DFT results

Crystal & Space group & Case & Method & Remark & Result \\
\hline
gas-phase dissociation IrCp(CNMe) → Ir(CNMe) + Cp & - & CNMe: methyl isocyanide & PBE0-D3(BJ)//ωB97X-D3(BJ) & not checked against measurements; a ground state's spin is unsure & 0 K bond dissociation energy 3.17 eV \\
amorphous Al2O3 with 7.2 OH per nm² & - & reaction C4H7O2* + H* → nPrCOOH at a full inhibitor layer of butanoic acid (bound by nPrCOOH + OH* → C4H7O2* + H2O; 4.5 per nm²), 1.11 nm² cell & optB88-vdW//r2SCAN+rVV10 & r2SCAN+rVV10 missed its lab check on layers' densities and losses; one patch of a glass that a learned potential made; other bonds change too; the slab has a lower form & E_rxn, separated final state 2.66 eV; product desorption energy 1.67 eV \\
gas-phase dissociation hmds⁺ (rearranged) → (CH3)2SiNSi(CH3)3⁺ + CH3 & - & parent molecule: bis(trimethylsilyl)aminyl radical & ωB97M-V//ωB97X-D3(BJ) & not checked against measurements & energy change on dissociation at 0 K 3.80 eV \\
SiMe4 adsorbed on bare TiN(100) & - & adsorbed without dissociation, 0.86/nm² & rev-vdW-DF2 & the same calculation in r2SCAN+rVV10 missed its lab check & E_ad (negative values indicate attraction to the surface) -0.44 eV \\
gas-phase dissociative ionization e⁻ + SiI(NMe2) → SiI + NMe2⁺ + 2 e⁻ & - & - & r2SCAN-D4//ωB97X-D3(BJ) & not checked against measurements; a ground state's spin is unsure; the ion is taken intact, though it has a lower isomer & thermochemical threshold at 0 K 12.27 eV \\
β-Si3N4(0001) covered with NH2 (6.0 nm⁻²) and NH (6.0 nm⁻²) & - & band of the N-H stretch of hydrogen-bonded NH bonded to two Si (the higher in wavenumber of 2 such; one mode per cell) at the reacting site after the step N-H* + SiMe3Cl → N-SiMe2Cl* + CH4, cell area 1.5 nm² & r2SCAN+rVV10 & the product may have lower forms & average length of the bonds undergoing the stretching vibration 1.025 Å; bond-projected interatomic force constant in Cartesian coordinates 36.6 eV/Å²; hydrogen-bonding distance r(H···N) 2.13 Å \\
amorphous indium gallium zinc oxide with an atomic ratio of In:Ga:Zn = 1:1:2 & - & O atom (neighbours Ga at 1.82 Å (which has 3 O), Zn at 1.99 Å (4 O), Zn at 2.12 Å (4 O), In at 2.28 Å (6 O); 3.05 Å from the defect) at an O vacancy (charge +1; the missing O was bonded to 1 In and 2 Ga; nearest metals Ga at 1.8 Å, In at 2.3 Å, Ga at 3.0 Å, Zn at 3.1 Å and Ga at 3.4 Å) & r2SCAN meta-GGA & a learned potential made the glass; it may ionize in a larger cell; this form is never the stable one in HSE06 & s-orbital spin population in the atom's PAW sphere 0.005 electrons; p-electron spin moment of the atom within its PAW sphere 0.031 electrons \\
cleavage of the Hf-O bond in HfF3-OSi(OH)3 (a model cluster for Hf silicate) by aqueous HCl & - & reactants plus 3 explicit H2O, preformed etchant complex conc. 1 M, incoming group attaches to the metal first & PBE0-D3(BJ)/SMD//B3LYP-D4 & this method missed its lab check; the metal has fewer neighbors than in many solids, so may react far more easily than its film; the metal may hold too few waters; ωB97M-V's barriers on metals are below measured ones; forms with a further bridge, which can be much lower, were left out & Gibbs free energy barrier at 25 °C (largest rise from the reactants or any preceding minimum) 33.3 kJ/mol; log₁₀(k_TST/s⁻¹) per bond (25 °C, [preassociated etchant] = 1 M) 7.0 \\
Si(100)-(2×1), with one H on each dimer atom & - & (tert-butyl)phosphine adsorbed, 1.18 nm² cell, gas at 10 Pa & transition-state theory on rev-vdW-DF2//r2SCAN+rVV10 & not checked against measurements & lg θ_eq for molecular adsorption at 250 °C, with no reactions considered -9.7 \\
(0001)-oriented wurtzite AlN between shorted (111)-oriented aluminum electrodes & - & monodomain ferroelectric 10 cation layers thick, fcc Al strained to be commensurate with it, sharp interfaces, layers indexed from the interface where P points into the film & r2SCAN+rVV10 & not checked against measurements; an electrode reconstructed & out-of-plane polar displacement of cations relative to anions in cation layer 7 0.59 Å; out-of-plane polar displacement of cations relative to anions in cation layer 8 0.59 Å; out-of-plane polar displacement of cations relative to anions in cation layer 9 0.59 Å; out-of-plane polar displacement of cations relative to anions in cation layer 10 0.62 Å \\
HfZrO4 & Pc & C on O's site next to Sr on Hf's site, polar orthorhombic phase, Hf and Zr in alternate (001) planes, charge +4, at a 3-fold site of O, C1 symmetry, local vibrational mode: the highest of 5, mainly a stretch of O-C & r2SCAN meta-GGA & its lab check passed, but had no case like this; the structure changed as it relaxed & change in harmonic wavenumber when the defect's carbon-12 atom is replaced by carbon-13 -43.8 cm^-1; ¹⁶O → ¹⁸O isotope shift of the harmonic frequency for an O atom 1.27 Å from the defect C atom -16.3 cm^-1 \\
gaseous Sn(iPr)(NMe2)3 & - & name: tris(dimethylamido)(isopropyl)tin & PBE0-D3(BJ)//ωB97X-D3(BJ) & not checked against measurements & vertical ionization potential 7.02 eV; adiabatic ionization energy (AIE) 6.73 eV; AEA 0.09 eV; VDE of the anion 1.19 eV \\
amorphous InGaZnO4 (cooled at 3 K/ps) & - & O atom (bonded to 1 In and 2 Ga; 3.60 Å from the defect) at an O vacancy (charge +2; the missing O was bonded to 2 Ga and 2 Zn; nearest metals Ga at 2.1 Å, Zn at 2.2 Å, Zn at 2.3 Å, Ga at 2.3 Å and In at 3.4 Å) & r2SCAN meta-GGA & not checked against measurements; a learned potential made the glass; without the cell's charged background, about 0.2 eV higher per unit of positive charge; with the core hole its sign may differ & ΔE_B(O 1s, initial state) with respect to the pristine-film O average 0.43 eV; O 1s BE shift (initial state only, same atom, defective minus pristine) 0.12 eV \\
thermal ALD of PtSi on Si-terminated PtSi(011) (axes b < a < c) from Pt(MeCp)(CH3)3, then Si2H6 & - & doses: 10 Pa for 2 s then 100 Pa for 10 s, with 5 s purges & a mean-field microkinetic model on r2SCAN+rVV10//rev-vdW-DF2 (worse than guessing on published processes) & this model missed its lab check; growth from the precursor alone may be false; the model has no sink for the precursor's carbon, so any that stays limits growth; saturation is unsure, as dense layers rebuild the surface; no growth of PtSi, with solid SiC favoured; that may be false, as this functional puts deposition too far uphill & net Pt GPC at 100 °C 0.00 atoms/nm²; net Si GPC at 100 °C 0.00 atoms/nm²; net Pt GPC at 200 °C 0.00 atoms/nm²; net Si GPC at 200 °C 0.00 atoms/nm²; net Pt GPC at 300 °C 0.00 atoms/nm²; net Si GPC at 300 °C 0.00 atoms/nm² \\
gaseous GaH3(NCMe) & - & name: (acetonitrile)trihydridogallium & binary-encounter-Bethe (BEB) theory on Hartree-Fock orbitals with an ωB97M-V threshold & not checked against measurements & σ_ion (total, electron impact, 70 eV) 10.3 Å²; σ_ion (total, electron impact, 100 eV) 10.0 Å²; σ_ion (total, electron impact, 200 eV) 8.06 Å²; σ_ion (total, electron impact, 500 eV) 4.91 Å²; σ_ion (total, electron impact, 1000 eV) 3.07 Å² \\
subsurface C interstitial at the Si-terminated C54 TiSi2(111) surface & - & axes a < b < c, 1.5 C atoms/nm², most stable site up to 2.15 Å deep & r2SCAN+rVV10 on rescaled rev-vdW-DF2 geometries & the same calculation in rev-vdW-DF2 missed its lab check on pure metals; the clean surface is partly reconstructed; a host atom moved far off its site & absorption energy (C referenced to gas-phase CH4 − 2 H2, negative = exothermic) 2.67 eV \\